Relaxed structures from a DFT study of Al(CH3CH(CH2)CH3)2Cl adsorbed on Al-terminated D023-ZrAl3(110)

They can include metastable forms and reference structures, such as a clean host or a free molecule. Learned potentials proposed many of the starting structures, and made any amorphous part.

A slab (Al111C8ClH18Zr30), relaxed in rev-vdW-DF2 with the first 80 atoms held:
168
Lattice="16.5987 0 0 -7.5872 14.7631 0 0 0 27.5" pbc="T T F"
Al 8.299 0 6
Al 15.389 0.738 6
Al 5.881 1.476 6
Al 12.971 2.215 6
Al 3.462 2.953 6
Al 10.552 3.691 6
Al 1.044 4.429 6
Al 8.134 5.167 6
Al -1.375 5.905 6
Al 5.715 6.643 6
Al -3.794 7.382 6
Al 3.296 8.12 6
Al 10.386 8.858 6
Al 0.878 9.596 6
Al 7.968 10.334 6
Al -1.541 11.072 6
Al 5.549 11.81 6
Al -3.959 12.549 6
Al 3.131 13.287 6
Al -6.378 14.025 6
Al 3.546 0.37 7.417
Zr 10.692 1.2 7.417
Zr 1.07 1.753 7.417
Al 8.216 2.583 7.417
Al -1.292 3.323 7.417
Zr 5.854 4.153 7.417
Zr 12.831 4.705 7.417
Al 3.379 5.535 7.417
Al 10.47 6.275 7.417
Zr 1.017 7.105 7.417
Zr 7.994 7.658 7.417
Al -1.458 8.488 7.417
Al 5.633 9.228 7.417
Zr -3.82 10.058 7.417
Zr 3.157 10.611 7.417
Al 10.303 11.441 7.417
Al 0.796 12.181 7.417
Zr 7.942 13.011 7.417
Zr -1.68 13.563 7.417
Al 5.466 14.393 7.417
Al 8.299 0 8.834
Al 15.389 0.738 8.834
Al 5.881 1.476 8.834
Al 12.971 2.215 8.834
Al 3.462 2.953 8.834
Al 10.552 3.691 8.834
Al 1.044 4.429 8.834
Al 8.134 5.167 8.834
Al -1.375 5.905 8.834
Al 5.715 6.643 8.834
Al -3.794 7.382 8.834
Al 3.296 8.12 8.834
Al 10.386 8.858 8.834
Al 0.878 9.596 8.834
Al 7.968 10.334 8.834
Al -1.541 11.072 8.834
Al 5.549 11.81 8.834
Al -3.959 12.549 8.834
Al 3.131 13.287 8.834
Al -6.378 14.025 8.834
Zr 3.488 0.276 10.25
Al 10.634 1.106 10.25
Al 1.127 1.846 10.25
Zr 8.273 2.676 10.25
Zr -1.349 3.229 10.25
Al 5.797 4.059 10.25
Al 12.889 4.799 10.25
Zr 3.436 5.629 10.25
Zr 10.413 6.182 10.25
Al 0.96 7.012 10.25
Al 8.051 7.752 10.25
Zr -1.401 8.582 10.25
Zr 5.576 9.134 10.25
Al -3.877 9.964 10.25
Al 3.214 10.704 10.25
Zr 10.36 11.534 10.25
Zr 0.738 12.087 10.25
Al 7.885 12.917 10.25
Al -1.623 13.657 10.25
Zr 5.523 14.487 10.25
Al 8.305 -0.001 11.582
Al 5.883 1.476 11.581
Al 3.461 2.96 11.574
Al 1.04 4.434 11.564
Al -1.368 5.896 11.617
Al -3.786 7.375 11.567
Al 10.385 8.86 11.578
Al 7.966 10.336 11.583
Al 5.551 11.81 11.584
Al 3.134 13.284 11.585
Al 15.371 0.75 11.723
Al 12.989 2.207 11.724
Al 10.538 3.696 11.719
Al 8.155 5.155 11.72
Al 5.706 6.653 11.716
Al 3.308 8.111 11.71
Al 0.85 9.609 11.746
Al -1.549 11.075 11.675
Al -3.986 12.564 11.718
Al -6.367 14.016 11.718
Zr 1.079 1.765 13.049
Zr 5.862 4.134 13.046
Zr 8.007 7.667 13.048
Zr -3.84 10.047 13.039
Zr -1.675 13.579 13.037
Zr 10.689 1.183 13.055
Zr 12.834 4.724 13.051
Zr 1.027 7.082 13.09
Zr 3.165 10.601 13.054
Zr 7.932 13.003 13.053
Al 3.468 5.612 13.343
Al 3.496 0.287 13.408
Al 8.269 2.652 13.413
Al -1.327 3.29 13.417
Al 10.414 6.193 13.412
Al -1.389 8.585 13.426
Al 5.615 9.164 13.354
Al 10.345 11.522 13.405
Al 0.73 12.055 13.411
Al 5.512 14.47 13.413
Al 5.884 1.468 14.232
Al 3.484 2.939 14.22
Al 1.09 4.389 14.181
Al 12.775 7.393 14.2
Al 10.378 8.863 14.227
Al 7.97 10.335 14.236
Al 5.539 11.804 14.234
Al 3.119 13.267 14.236
Al 0.714 14.75 14.23
Al -1.449 5.947 14.375
Al 5.718 6.652 14.543
Al 3.367 8.143 14.51
Al -1.6 11.1 14.462
Al -3.981 12.56 14.548
Al 15.38 0.756 14.557
Al 12.994 2.219 14.555
Al 10.548 3.695 14.554
Al 8.144 5.156 14.557
Al -6.374 14.023 14.552
Al 0.944 9.594 14.86
Al 1.066 6.721 15.862
H 3.35 4.815 16.525
Cl -1.103 6.241 16.722
H -0.894 11.912 16.708
C 0.874 9.817 16.886
H -1.258 9.385 17.043
H 1.068 3.898 17.108
H 1.489 10.717 17.083
H 1.458 8.991 17.332
H 3.01 7.201 17.439
C 2.906 5.034 17.52
C 2.228 6.417 17.453
C -0.484 9.943 17.61
C -0.921 11.407 17.694
H 2.367 2.938 17.848
C 1.894 3.933 17.841
H -1.942 11.511 18.093
H 4.811 5.784 18.281
H -0.234 11.974 18.344
H 1.645 6.589 18.377
C 4.057 5.022 18.531
H 4.561 4.042 18.554
H 1.441 4.103 18.832
H -0.183 8.266 18.979
C -0.433 9.336 19.016
H 3.683 5.237 19.545
H -1.4 9.439 19.533
H 0.335 9.843 19.625

A slab (Al111C8ClH18Zr30), relaxed in rev-vdW-DF2 with the first 80 atoms held:
168
Lattice="16.5987 0 0 -7.5872 14.7631 0 0 0 27.5" pbc="T T F"
Al 8.299 0 6
Al 15.389 0.738 6
Al 5.881 1.476 6
Al 12.971 2.215 6
Al 3.462 2.953 6
Al 10.552 3.691 6
Al 1.044 4.429 6
Al 8.134 5.167 6
Al -1.375 5.905 6
Al 5.715 6.643 6
Al -3.794 7.382 6
Al 3.296 8.12 6
Al 10.386 8.858 6
Al 0.878 9.596 6
Al 7.968 10.334 6
Al -1.541 11.072 6
Al 5.549 11.81 6
Al -3.959 12.549 6
Al 3.131 13.287 6
Al -6.378 14.025 6
Al 3.546 0.37 7.417
Zr 10.692 1.2 7.417
Zr 1.07 1.753 7.417
Al 8.216 2.583 7.417
Al -1.292 3.323 7.417
Zr 5.854 4.153 7.417
Zr 12.831 4.705 7.417
Al 3.379 5.535 7.417
Al 10.47 6.275 7.417
Zr 1.017 7.105 7.417
Zr 7.994 7.658 7.417
Al -1.458 8.488 7.417
Al 5.633 9.228 7.417
Zr -3.82 10.058 7.417
Zr 3.157 10.611 7.417
Al 10.303 11.441 7.417
Al 0.796 12.181 7.417
Zr 7.942 13.011 7.417
Zr -1.68 13.563 7.417
Al 5.466 14.393 7.417
Al 8.299 0 8.834
Al 15.389 0.738 8.834
Al 5.881 1.476 8.834
Al 12.971 2.215 8.834
Al 3.462 2.953 8.834
Al 10.552 3.691 8.834
Al 1.044 4.429 8.834
Al 8.134 5.167 8.834
Al -1.375 5.905 8.834
Al 5.715 6.643 8.834
Al -3.794 7.382 8.834
Al 3.296 8.12 8.834
Al 10.386 8.858 8.834
Al 0.878 9.596 8.834
Al 7.968 10.334 8.834
Al -1.541 11.072 8.834
Al 5.549 11.81 8.834
Al -3.959 12.549 8.834
Al 3.131 13.287 8.834
Al -6.378 14.025 8.834
Zr 3.488 0.276 10.25
Al 10.634 1.106 10.25
Al 1.127 1.846 10.25
Zr 8.273 2.676 10.25
Zr -1.349 3.229 10.25
Al 5.797 4.059 10.25
Al 12.889 4.799 10.25
Zr 3.436 5.629 10.25
Zr 10.413 6.182 10.25
Al 0.96 7.012 10.25
Al 8.051 7.752 10.25
Zr -1.401 8.582 10.25
Zr 5.576 9.134 10.25
Al -3.877 9.964 10.25
Al 3.214 10.704 10.25
Zr 10.36 11.534 10.25
Zr 0.738 12.087 10.25
Al 7.885 12.917 10.25
Al -1.623 13.657 10.25
Zr 5.523 14.487 10.25
Al 5.891 1.471 11.585
Al 3.463 2.953 11.579
Al 1.045 4.433 11.583
Al -1.373 5.906 11.583
Al -3.794 7.38 11.582
Al 10.394 8.858 11.582
Al 7.97 10.335 11.579
Al 5.544 11.814 11.582
Al 3.125 13.291 11.582
Al 0.716 14.751 11.556
Al 15.395 0.737 11.688
Al 12.979 2.204 11.707
Al 10.522 3.709 11.744
Al 8.12 5.177 11.667
Al 5.686 6.663 11.721
Al 3.308 8.114 11.721
Al 0.861 9.608 11.726
Al -1.523 11.059 11.725
Al -3.974 12.553 11.72
Al -6.351 14.01 11.719
Zr 1.091 1.763 13.043
Zr 5.832 4.14 13.043
Zr 7.998 7.686 13.041
Zr 7.945 12.988 13.04
Zr -1.676 13.572 13.049
Zr 10.688 1.197 13.1
Zr 12.839 4.693 13.058
Zr 1.008 7.098 13.055
Zr -3.823 10.04 13.056
Zr 3.164 10.63 13.057
Al 3.5 0.289 13.411
Al 8.285 2.722 13.391
Al -1.332 3.227 13.423
Al 3.419 5.616 13.408
Al 10.411 6.174 13.363
Al -1.412 8.561 13.409
Al 5.582 9.159 13.412
Al 10.354 11.509 13.405
Al 0.757 12.121 13.408
Al 5.553 14.499 13.354
Al 8.242 0.025 14.179
Al 5.871 1.483 14.233
Al 3.457 2.955 14.232
Al 1.042 4.43 14.232
Al -1.383 5.893 14.23
Al 12.795 7.358 14.23
Al 10.393 8.852 14.232
Al 7.969 10.334 14.233
Al 5.561 11.818 14.233
Al 3.171 13.281 14.218
Al 8.057 5.227 14.446
Al 15.437 0.712 14.479
Al 13.006 2.234 14.625
Al 5.687 6.663 14.554
Al 3.3 8.12 14.554
Al 0.864 9.612 14.563
Al -1.523 11.065 14.561
Al -3.97 12.549 14.557
Al -6.357 14.006 14.553
Al 10.63 3.751 14.781
Al 10.635 1.087 15.888
H 10.564 6.236 16.416
H 0.915 13.722 16.508
C 10.148 4.126 16.741
H 9.045 4.074 16.836
H 12.751 5.034 16.791
Cl 12.737 1.536 16.914
C 10.66 5.495 17.238
H 3.259 13.101 17.154
H 8.567 1.411 17.298
C 9.416 0.709 17.415
H 10.526 3.348 17.43
C 1.302 14.031 17.508
C 12.138 5.414 17.624
H 12.531 6.402 17.913
H 2.063 12.015 17.898
C 2.421 13.055 17.875
H 8.761 6.125 18.118
H -0.704 14.569 18.176
H 9.912 0.985 18.364
C 9.817 6.009 18.409
H 12.274 4.73 18.478
H -0.259 12.878 18.517
C 0.124 13.91 18.478
H 10.18 6.987 18.764
H 2.836 13.301 18.867
H 9.859 5.304 19.255
H 0.432 14.2 19.496

A slab (Al111C8ClH18Zr30), relaxed in rev-vdW-DF2 with the first 80 atoms held:
168
Lattice="16.5987 0 0 -7.5872 14.7631 0 0 0 27.5" pbc="T T F"
Al 8.299 0 6
Al 15.389 0.738 6
Al 5.881 1.476 6
Al 12.971 2.215 6
Al 3.462 2.953 6
Al 10.552 3.691 6
Al 1.044 4.429 6
Al 8.134 5.167 6
Al -1.375 5.905 6
Al 5.715 6.643 6
Al -3.794 7.382 6
Al 3.296 8.12 6
Al 10.386 8.858 6
Al 0.878 9.596 6
Al 7.968 10.334 6
Al -1.541 11.072 6
Al 5.549 11.81 6
Al -3.959 12.549 6
Al 3.131 13.287 6
Al -6.378 14.025 6
Al 3.546 0.37 7.417
Zr 10.692 1.2 7.417
Zr 1.07 1.753 7.417
Al 8.216 2.583 7.417
Al -1.292 3.323 7.417
Zr 5.854 4.153 7.417
Zr 12.831 4.705 7.417
Al 3.379 5.535 7.417
Al 10.47 6.275 7.417
Zr 1.017 7.105 7.417
Zr 7.994 7.658 7.417
Al -1.458 8.488 7.417
Al 5.633 9.228 7.417
Zr -3.82 10.058 7.417
Zr 3.157 10.611 7.417
Al 10.303 11.441 7.417
Al 0.796 12.181 7.417
Zr 7.942 13.011 7.417
Zr -1.68 13.563 7.417
Al 5.466 14.393 7.417
Al 8.299 0 8.834
Al 15.389 0.738 8.834
Al 5.881 1.476 8.834
Al 12.971 2.215 8.834
Al 3.462 2.953 8.834
Al 10.552 3.691 8.834
Al 1.044 4.429 8.834
Al 8.134 5.167 8.834
Al -1.375 5.905 8.834
Al 5.715 6.643 8.834
Al -3.794 7.382 8.834
Al 3.296 8.12 8.834
Al 10.386 8.858 8.834
Al 0.878 9.596 8.834
Al 7.968 10.334 8.834
Al -1.541 11.072 8.834
Al 5.549 11.81 8.834
Al -3.959 12.549 8.834
Al 3.131 13.287 8.834
Al -6.378 14.025 8.834
Zr 3.488 0.276 10.25
Al 10.634 1.106 10.25
Al 1.127 1.846 10.25
Zr 8.273 2.676 10.25
Zr -1.349 3.229 10.25
Al 5.797 4.059 10.25
Al 12.889 4.799 10.25
Zr 3.436 5.629 10.25
Zr 10.413 6.182 10.25
Al 0.96 7.012 10.25
Al 8.051 7.752 10.25
Zr -1.401 8.582 10.25
Zr 5.576 9.134 10.25
Al -3.877 9.964 10.25
Al 3.214 10.704 10.25
Zr 10.36 11.534 10.25
Zr 0.738 12.087 10.25
Al 7.885 12.917 10.25
Al -1.623 13.657 10.25
Zr 5.523 14.487 10.25
Al 8.302 -0.001 11.584
Al 5.883 1.473 11.584
Al 3.468 2.951 11.582
Al 1.046 4.427 11.582
Al -1.376 5.912 11.575
Al -3.798 7.387 11.57
Al 10.393 8.847 11.615
Al 7.977 10.328 11.568
Al 5.547 11.812 11.577
Al 3.128 13.288 11.583
Al 15.363 0.756 11.719
Al 12.982 2.206 11.718
Al 10.535 3.703 11.724
Al 8.151 5.159 11.723
Al 5.699 6.648 11.718
Al 3.318 8.107 11.72
Al 0.868 9.606 11.716
Al -1.532 11.062 11.707
Al -3.988 12.562 11.747
Al -6.387 14.029 11.672
Zr 1.077 1.766 13.046
Zr 1.024 7.086 13.046
Zr 7.994 7.675 13.048
Zr 3.17 10.62 13.047
Zr 7.918 13 13.032
Zr -1.67 13.551 13.048
Zr 10.682 1.193 13.053
Zr 5.852 4.135 13.056
Zr 12.841 4.72 13.051
Zr -3.813 10.039 13.104
Al -1.369 8.565 13.343
Al 3.485 0.244 13.396
Al 8.262 2.659 13.415
Al -1.341 3.239 13.412
Al 3.432 5.604 13.413
Al 10.436 6.245 13.411
Al 5.576 9.145 13.41
Al 10.362 11.537 13.411
Al 0.781 12.119 13.351
Al 5.506 14.474 13.403
Al 5.869 1.452 14.236
Al 3.469 2.941 14.231
Al 1.048 4.421 14.233
Al -1.352 5.893 14.223
Al -3.744 7.346 14.192
Al 7.934 10.346 14.202
Al 5.54 11.816 14.227
Al 3.133 13.288 14.237
Al 0.701 14.757 14.234
Al 10.302 8.891 14.371
Al 0.886 9.605 14.541
Al -1.462 11.092 14.504
Al -6.439 14.049 14.461
Al 15.364 0.743 14.551
Al 12.973 2.212 14.553
Al 10.543 3.71 14.556
Al 8.159 5.173 14.554
Al 5.711 6.648 14.554
Al 3.307 8.108 14.557
Al -3.893 12.538 14.85
Al -3.808 9.687 15.878
H -1.347 8.081 16.496
Cl 10.636 9.079 16.72
H 9.997 12.428 16.659
C -3.829 13.051 16.821
H -3.874 14.16 16.81
H -2.789 12.813 17.115
H -3.473 6.88 17.171
C -1.777 8.237 17.509
C -2.643 9.512 17.483
H -1.985 10.404 17.498
H -6.359 13.991 17.505
C -6.249 12.895 17.595
H -2.021 6.083 17.815
C -2.619 7.008 17.858
H -4.738 11.421 17.918
C -4.796 12.525 17.891
H 0.041 9.23 18.2
H -3.25 9.57 18.406
H 9.671 12.56 18.395
H 0.031 7.469 18.475
C -0.597 8.375 18.475
H -3.03 7.1 18.877
C -4.389 13.032 19.28
H -4.442 14.133 19.318
H -0.957 8.541 19.504
H -3.356 12.738 19.521
H -5.05 12.632 20.065

A slab (Al111C8ClH18Zr30), relaxed in rev-vdW-DF2 with the first 80 atoms held:
168
Lattice="16.5987 0 0 -7.5872 14.7631 0 0 0 27.5" pbc="T T F"
Al 8.299 0 6
Al 15.389 0.738 6
Al 5.881 1.476 6
Al 12.971 2.215 6
Al 3.462 2.953 6
Al 10.552 3.691 6
Al 1.044 4.429 6
Al 8.134 5.167 6
Al -1.375 5.905 6
Al 5.715 6.643 6
Al -3.794 7.382 6
Al 3.296 8.12 6
Al 10.386 8.858 6
Al 0.878 9.596 6
Al 7.968 10.334 6
Al -1.541 11.072 6
Al 5.549 11.81 6
Al -3.959 12.549 6
Al 3.131 13.287 6
Al -6.378 14.025 6
Al 3.546 0.37 7.417
Zr 10.692 1.2 7.417
Zr 1.07 1.753 7.417
Al 8.216 2.583 7.417
Al -1.292 3.323 7.417
Zr 5.854 4.153 7.417
Zr 12.831 4.705 7.417
Al 3.379 5.535 7.417
Al 10.47 6.275 7.417
Zr 1.017 7.105 7.417
Zr 7.994 7.658 7.417
Al -1.458 8.488 7.417
Al 5.633 9.228 7.417
Zr -3.82 10.058 7.417
Zr 3.157 10.611 7.417
Al 10.303 11.441 7.417
Al 0.796 12.181 7.417
Zr 7.942 13.011 7.417
Zr -1.68 13.563 7.417
Al 5.466 14.393 7.417
Al 8.299 0 8.834
Al 15.389 0.738 8.834
Al 5.881 1.476 8.834
Al 12.971 2.215 8.834
Al 3.462 2.953 8.834
Al 10.552 3.691 8.834
Al 1.044 4.429 8.834
Al 8.134 5.167 8.834
Al -1.375 5.905 8.834
Al 5.715 6.643 8.834
Al -3.794 7.382 8.834
Al 3.296 8.12 8.834
Al 10.386 8.858 8.834
Al 0.878 9.596 8.834
Al 7.968 10.334 8.834
Al -1.541 11.072 8.834
Al 5.549 11.81 8.834
Al -3.959 12.549 8.834
Al 3.131 13.287 8.834
Al -6.378 14.025 8.834
Zr 3.488 0.276 10.25
Al 10.634 1.106 10.25
Al 1.127 1.846 10.25
Zr 8.273 2.676 10.25
Zr -1.349 3.229 10.25
Al 5.797 4.059 10.25
Al 12.889 4.799 10.25
Zr 3.436 5.629 10.25
Zr 10.413 6.182 10.25
Al 0.96 7.012 10.25
Al 8.051 7.752 10.25
Zr -1.401 8.582 10.25
Zr 5.576 9.134 10.25
Al -3.877 9.964 10.25
Al 3.214 10.704 10.25
Zr 10.36 11.534 10.25
Zr 0.738 12.087 10.25
Al 7.885 12.917 10.25
Al -1.623 13.657 10.25
Zr 5.523 14.487 10.25
Al 5.876 1.482 11.556
Al 1.051 4.427 11.558
Al -1.373 5.896 11.581
Al -3.794 7.381 11.582
Al 10.385 8.856 11.581
Al 7.967 10.333 11.581
Al 5.547 11.811 11.582
Al 3.134 13.284 11.582
Al 0.716 14.76 11.577
Al 15.366 0.748 11.715
Al 12.98 2.205 11.716
Al 3.457 2.957 11.69
Al 10.533 3.702 11.72
Al 8.148 5.16 11.713
Al 5.699 6.648 11.718
Al 3.315 8.105 11.723
Al 0.865 9.604 11.718
Al -1.518 11.058 11.717
Al -3.964 12.555 11.7
Al -6.362 14.023 11.709
Zr 10.682 1.188 13.048
Zr 5.858 4.132 13.037
Zr 12.826 4.722 13.049
Zr -3.825 10.048 13.046
Zr -1.661 13.571 13.037
Zr 1.052 1.777 13.066
Zr 1.008 7.093 13.051
Zr 7.996 7.668 13.052
Zr 3.167 10.615 13.051
Zr 7.944 13.012 13.056
Al -1.371 3.257 13.333
Al 5.486 14.45 13.348
Al 3.506 0.333 13.402
Al 8.275 2.665 13.418
Al 3.407 5.542 13.399
Al 10.419 6.201 13.41
Al -1.41 8.572 13.412
Al 5.582 9.141 13.412
Al 0.754 12.098 13.402
Al 10.364 11.539 13.455
Al 5.923 1.464 14.193
Al 0.998 4.457 14.186
Al -1.391 5.918 14.234
Al -3.797 7.388 14.232
Al 10.384 8.863 14.228
Al 7.969 10.339 14.232
Al 5.557 11.809 14.234
Al 3.131 13.282 14.235
Al 0.722 14.754 14.225
Al 15.309 0.705 14.515
Al 12.975 2.201 14.548
Al 8.136 5.161 14.541
Al 5.682 6.624 14.543
Al -1.522 11.068 14.549
Al -3.928 12.56 14.497
Al 3.502 2.943 14.596
Al 10.547 3.696 14.556
Al 3.306 8.092 14.553
Al 0.874 9.601 14.553
Al -6.394 14.035 14.648
Al 0.87 1.982 15.854
H 5.484 1.765 16.392
C 3.648 2.931 16.643
H -0.823 3.539 16.748
H 6.103 4.168 16.73
Cl -6.203 14.639 16.933
H 3.518 3.983 16.959
H 2.82 2.391 17.141
C 4.973 2.365 17.197
C 0.052 3.105 17.276
H 0.708 3.965 17.515
C 5.94 3.482 17.577
H 6.919 3.082 17.887
H 4.107 0.552 18.054
C 4.763 1.384 18.352
H 15.76 1.444 18.352
H 5.527 4.071 18.413
C -0.422 2.444 18.585
H 14.2 3.375 18.553
H 5.722 0.963 18.693
H 1.545 1.642 19.132
H 4.293 1.897 19.207
C -1.54 3.267 19.234
H -1.179 4.278 19.483
C 0.739 2.254 19.563
H 1.17 3.233 19.836
H 14.699 2.796 20.162
H 0.403 1.763 20.488

A slab (Al111C8ClH18Zr30), relaxed in rev-vdW-DF2 with the first 80 atoms held:
168
Lattice="16.5987 0 0 -7.5872 14.7631 0 0 0 27.5" pbc="T T F"
Al 8.299 0 6
Al 15.389 0.738 6
Al 5.881 1.476 6
Al 12.971 2.215 6
Al 3.462 2.953 6
Al 10.552 3.691 6
Al 1.044 4.429 6
Al 8.134 5.167 6
Al -1.375 5.905 6
Al 5.715 6.643 6
Al -3.794 7.382 6
Al 3.296 8.12 6
Al 10.386 8.858 6
Al 0.878 9.596 6
Al 7.968 10.334 6
Al -1.541 11.072 6
Al 5.549 11.81 6
Al -3.959 12.549 6
Al 3.131 13.287 6
Al -6.378 14.025 6
Al 3.546 0.37 7.417
Zr 10.692 1.2 7.417
Zr 1.07 1.753 7.417
Al 8.216 2.583 7.417
Al -1.292 3.323 7.417
Zr 5.854 4.153 7.417
Zr 12.831 4.705 7.417
Al 3.379 5.535 7.417
Al 10.47 6.275 7.417
Zr 1.017 7.105 7.417
Zr 7.994 7.658 7.417
Al -1.458 8.488 7.417
Al 5.633 9.228 7.417
Zr -3.82 10.058 7.417
Zr 3.157 10.611 7.417
Al 10.303 11.441 7.417
Al 0.796 12.181 7.417
Zr 7.942 13.011 7.417
Zr -1.68 13.563 7.417
Al 5.466 14.393 7.417
Al 8.299 0 8.834
Al 15.389 0.738 8.834
Al 5.881 1.476 8.834
Al 12.971 2.215 8.834
Al 3.462 2.953 8.834
Al 10.552 3.691 8.834
Al 1.044 4.429 8.834
Al 8.134 5.167 8.834
Al -1.375 5.905 8.834
Al 5.715 6.643 8.834
Al -3.794 7.382 8.834
Al 3.296 8.12 8.834
Al 10.386 8.858 8.834
Al 0.878 9.596 8.834
Al 7.968 10.334 8.834
Al -1.541 11.072 8.834
Al 5.549 11.81 8.834
Al -3.959 12.549 8.834
Al 3.131 13.287 8.834
Al -6.378 14.025 8.834
Zr 3.488 0.276 10.25
Al 10.634 1.106 10.25
Al 1.127 1.846 10.25
Zr 8.273 2.676 10.25
Zr -1.349 3.229 10.25
Al 5.797 4.059 10.25
Al 12.889 4.799 10.25
Zr 3.436 5.629 10.25
Zr 10.413 6.182 10.25
Al 0.96 7.012 10.25
Al 8.051 7.752 10.25
Zr -1.401 8.582 10.25
Zr 5.576 9.134 10.25
Al -3.877 9.964 10.25
Al 3.214 10.704 10.25
Zr 10.36 11.534 10.25
Zr 0.738 12.087 10.25
Al 7.885 12.917 10.25
Al -1.623 13.657 10.25
Zr 5.523 14.487 10.25
Al 5.888 1.471 11.549
Al 3.459 2.954 11.578
Al 1.039 4.431 11.582
Al -1.375 5.905 11.583
Al -3.793 7.381 11.582
Al 10.388 8.859 11.581
Al 7.969 10.334 11.582
Al 5.548 11.818 11.582
Al 3.124 13.288 11.556
Al 8.303 0.001 11.687
Al 15.384 0.745 11.709
Al 12.991 2.205 11.71
Al 10.534 3.694 11.711
Al 8.138 5.162 11.699
Al 5.692 6.658 11.717
Al 3.309 8.11 11.717
Al 0.86 9.609 11.72
Al -1.526 11.07 11.716
Al -3.973 12.557 11.717
Al -6.356 14.013 11.72
Zr 1.081 1.766 13.047
Zr 5.836 4.145 13.036
Zr 1.007 7.099 13.049
Zr 8 7.669 13.047
Zr 3.166 10.62 13.05
Zr 7.949 12.991 13.045
Zr -1.68 13.588 13.047
Zr 10.71 1.175 13.072
Zr 12.826 4.699 13.063
Zr -3.822 10.046 13.052
Al 5.548 14.453 13.339
Al 3.483 0.285 13.413
Al 8.259 2.631 13.372
Al -1.317 3.26 13.368
Al 3.42 5.618 13.404
Al -1.411 8.569 13.408
Al 5.585 9.144 13.411
Al 10.358 11.516 13.412
Al 0.768 12.17 13.416
Al 10.407 6.175 13.457
Al 5.839 1.491 14.172
Al 3.452 2.962 14.227
Al 1.043 4.433 14.235
Al -1.383 5.904 14.235
Al 12.803 7.375 14.234
Al 10.389 8.853 14.229
Al 7.974 10.329 14.233
Al 5.568 11.795 14.234
Al 3.182 13.251 14.182
Al 15.393 0.747 14.525
Al 13.025 2.231 14.507
Al 8.101 5.158 14.496
Al 5.696 6.649 14.55
Al 0.868 9.616 14.543
Al -1.514 11.084 14.537
Al 8.28 0.031 14.582
Al 3.301 8.115 14.553
Al -3.957 12.556 14.552
Al -6.372 14.018 14.557
Al 10.562 3.681 14.657
Al 10.751 0.965 15.875
H 5.766 14.273 16.435
H -1.23 13.648 16.526
C 8.023 0.261 16.613
H 0.892 12.292 16.587
H 7.494 1.233 16.672
Cl 10.302 3.058 16.948
H 3.358 13.548 17.155
C -0.427 13.914 17.243
H 8.9 0.392 17.277
C 3.816 14.541 17.339
H 13.314 1.783 17.528
C 0.4 12.655 17.506
C 5.343 14.386 17.455
H 5.307 12.223 17.762
H -0.227 11.838 17.898
H 14.662 0.784 18.12
C 13.564 0.864 18.086
H 1.19 12.858 18.25
C 5.724 13.126 18.238
H 10.988 0.117 18.308
H 5.846 0.511 18.337
H 6.817 13.005 18.298
C -1.101 14.399 18.53
H -1.728 13.61 18.974
H 13.201 1 19.119
H 5.329 13.173 19.267
H -0.346 14.694 19.278
